Simulation summary

r2SCAN meta-GGA run on orthorhombic Ga₅N₃Se₃ (space group #25) finished: length of lattice vector a = 3.449 Å, lattice constant b = 10.69 Å, c-axis length = 4.864 Å, ρ = 5.814 g/cm3, ⟨dNN⟩ = 2.091 Å, avg. distance from Se to its 2 NNs = 2.379 Å
DFT (PBEsol) run on hexagonal RbAlPH (space group #186), Si atom occupying a P lattice site, substitution level 1/18 finished: substitutional energy = 2.4 eV
HSE06 hybrid DFT run on orthorhombic CuAlTe₂ (copper aluminum ditelluride) (space group #43) finished: theoretical VBM–CBM gap = 2.2 eV [experiment: CuAlTe2 (I-42d): band gap 2.06 eV]
EV93 run on tetragonal Ni₂HfGe₂ (space group #139) finished: density of electronic states g(E) within roughly 0.4 eV on either side of the Fermi level = 0.599 states/eV per atom
SevenNet-0 (machine-learned potential) run on Co2Zr3Si4 (space group C2/m) finished: ΔEf = -0.9 eV per atom
r²SCAN+SOC run on Mg8La (space group I4/mmm), (110) surface, 6.8 Å film finished: vacuum work function = 3.4 eV
PBEsol+D3(BJ) run on LiBr, (11-20) film, about 8 Å thick finished: ionization potential (IP) = 7.2 eV
AM05 run on trigonal RbGeSbBr₆ (space group #149), neutral Li at an interstitial site, simulation box of 27 atoms finished: M_tot per cell = 1 μB
DFT (PBEsol) run on Cs4PtO4 (space group I4/m), (100) surface, 8.5 Å film finished: surface energy per unit area = 0.3 J m-2
r²SCAN+D3(BJ)-ATM run on bromargyrite (silver bromide), O atom occupying a Br lattice site, substitution level 1/16 finished: substitutional energy = 2.0 eV
r2SCAN meta-GGA run on hexagonal Ca₃AgGa₃Sn₂ (space group #189), (10-10) surface plane, 12.5 Å slab finished: ⟨dNN⟩ = 2.867 Å, separation of the film's two opposite outermost atomic planes = 11.24 Å, smallest interatomic separation = 2.765 Å
r2SCAN meta-GGA run on triclinic NaAuPbTe₂ (space group #2) finished: length of lattice vector a = 4.982 Å, lattice constant b = 7.944 Å, c-axis length = 8.340 Å
HSE06 hybrid DFT run on tetragonal RuIr₈ (space group #139), (110) surface plane, 22.9 Å slab (remark: doubtful: it includes the strain energy of another functional's geometry) finished: surface energy per unit area = 3.4 J m-2
rev-vdW-DF2 run on orthorhombic Sc₄Te₃SeCl₄ (space group #42) finished: cell volume per atom = 27 Å^3/atom
HSE06 hybrid DFT run on V5Al3 (space group I-4m2), (100) surface, 5.5 Å film finished: vacuum work function = 4.5 eV
optB86b-vdW run on triclinic Fe₃Al₂Si₃ (space group #2), Tl atom occupying an Al lattice site (15-fold site), substitution level 1/8 (remark: doubtful: it includes the strain energy of another functional's geometry) finished: substitutional energy = 2.7 eV